DFT results

HSE06+D3(BJ) gives W_Hf near the interface of monolayer WS2 capped with amorphous HfO2 (5.7 Å into the amorphous HfO2 from interface 1, at a site bonded to 6 O) (remark: one site in one model; this method missed its lab check) an effective U for charge state +1 of 0.70 eV.
r2SCAN meta-GGA predicts that the (111) surface of LiF (Fm-3m) (16.1 Å slab, with a stepped cut in a cell of 5.64 × 5.64 Å at 60°, on one of the slab's two faces, for the F atom 2.20 Å below the outermost atom) (remark: a lower structure may be missing; may depend on the slab's thickness) has a q_Bader of -0.91 e and a nearest F–Li separation of 1.887 angstrom.
r2SCAN+rVV10 on rev-vdW-DF2 geometries predicts that an ordered monolayer of the phosphonic acid C8H19O3P (R-PO(OH)2 → RPO3H* + H*, R = octyl, H* on a surface anion) on uncoated MgO(100) substrate (remark: not checked against measurements; a small difference, which magnifies errors) has a differential reaction energy per molecule from 3.25 to 3.79 molecules/nm² (negative = favorable) of -3.1 eV.
HSE06 hybrid DFT gives the C_O–C_O complex in α-aluminum(III) oxide (R-3c, No. 167) (charge +1, spin 1/2, about C1 symmetry, nucleus: Al with 3 O at 1.74 to 1.80 Å and 2 C at 2.02 to 2.06 Å, 2.02 Å from the atom with the most spin) (remark: the isotropic part lacks core polarization) a ²⁷Al principal hyperfine constant A_ii (smallest in magnitude) of 13.5 MHz, a ²⁷Al principal hyperfine constant A_ii (middle in magnitude) of 13.7 MHz and a largest-magnitude principal component of A(²⁷Al) of 21.7 MHz.
r2SCAN+rVV10 predicts that the etch step *SbH + HBr(g) → Br (on 1 Ga) + *SbH-H (HBr splitting its H-Br bond; once the site has reacted with 1 HBr) on adsorbate-free GaSb(110) (1.58 nm² cell) (remark: charges from the smooth valence density) has a total Bader charge Q of the gas-derived atoms in the TS structure of -0.39 e and a total QTAIM charge of the gas-derived atoms with the reaction products adsorbed of -0.85 e.
r2SCAN + Kubo-Greenwood on PBEsol geometries predicts that Rh65Ta35 in amorphous form (melt-quenched, atoms at rest) (remark: this method missed its lab check on glasses; a learned potential made the glass) has an electrical resistivity in the T → 0 limit of 170 uOhm cm.
BEEF-vdW on rev-vdW-DF2 geometries predicts that an ordered monolayer of the phosphonic acid C11H25O3P (R-PO(OH)2 → RPO3H* + H*, R = undecyl, H* on a surface anion) on uncoated AlN(10-10) substrate (remark: this kind of calculation missed its lab check; at one density or more, protons moved, so the layer isn't quite the equation's product; at one density or more, the molecules pull a cation off the surface, and may etch it) has a packing density with the lowest energy per molecule among 2.59, 3.24 and 4.32 of 3.24 molecules/nm².
DFT (PBEsol) gives the band of the C-H stretch of CH3 bonded to two Si (the highest in wavenumber of 3 such; one mode per cell) at the reacting site after the step SiMe3(NMe2) → SiMe3* + NMe2* on Si3N4(0001) (β phase, clean surface) (1.5 nm² cell) (remark: the product may have lower forms) an average interatomic distance in the bonds that stretch of 1.098 angstrom.